First-principles data

Formula	Symmetry	Case	Method	Cell parameter a [angstrom]	Cell parameter along the b axis [angstrom]	c [angstrom]	Doped-site bond distance d_avg, averaged over the 6 nearest neighbours [angstrom]	Volume change per atom [%]
TiZr2N3	P2/m	Hf_Zr defect (site 3 of 3), 1 in every 8 substituted	PBE	5.506	3.183	7.774	2.264	-0.230